Computed values

| Compound | Symmetry | System | experimental value | Theory | Remark | Result |
|---|---|---|---|---|---|---|
| AlB3N3As | P-6m2 | - | - | rev-vdW-DF2 | - | mean atomic volume 14.5 Å3/atom |
| NbBaB₄ | P6/mmm, hexagonal | - | - | LDA | - | mean atomic volume 11.5 Å3/atom |
| Pt₄TaCa₂Si₃ | P4̄m2, tetragonal | - | - | SevenNet-0 (machine-learned potential) | - | elastic constant C44 31.52 GPa; VRH Poisson's ratio 0.411; longitudinal sound velocity vl (polycrystalline) 4.269 km s⁻¹; polycrystalline shear wave velocity 1.657 km s⁻¹; elastic-constant Debye temperature TD 212.9 K |
| tin monosulfide | Pm3̄m, cubic | - | SnS (orthorhombic, Pnma): density 5.2 g/cm³ | r²SCAN | - | density ρ 5.670 g/cm³; average nearest-neighbor distance ⟨dNN⟩ 3.061 angstrom; lattice constant a 3.535 angstrom; average Sn-site bond length (8 nearest neighbors) 3.061 angstrom |
| ordered GaP₀.₂Sb₀.₈ | I4̄, tetragonal | at 3 GPa | - | CAM-B3LYP | - | theoretical electronic band gap 3.61 eV |
| Ag2Se | P-3m1 | - | - | optPBE-vdW | - | DOS within ~0.2 eV of EF 0.260 states/eV per atom; elastic constant C11 90.09 GPa; elastic constant C12 52.75 GPa; elastic constant C13 45.18 GPa; elastic constant C33 54.08 GPa; elastic constant C44 8.93 GPa |
| Pb₂CaS₃ | P3̄m1, trigonal | on the lattice of CaSn2S3 | - | PBEsol | - | theoretical electronic band gap 0.86 eV |
| Ta₂BaS₆ | C2/m, monoclinic | +2% biaxial strain in the (100) plane, other dimensions held | - | r2SCANh | - | theoretical electronic band gap 2.08 eV |
| Al₃Ni₂ | I4/mmm, tetragonal | +1.2% uniaxial strain along [100] | - | N12 | - | theoretical electronic band gap 0.00 eV |
| Al₄Cu₂Rh | Cmmm, orthorhombic | -1% biaxial strain in the (001) plane | - | r²SCAN | doubtful | strain energy 2.685 meV atom⁻¹ |
| MoTaS4 | Pmmn | - | - | r2SCAN+SOC | doubtful: it includes the strain energy of another functional's geometry | E_f -1.10 eV atom⁻¹ |
| Cu₂NiEu | R3m, rhombohedral | - | - | r²SCAN | - | mean atomic volume 17.9 Å3/atom |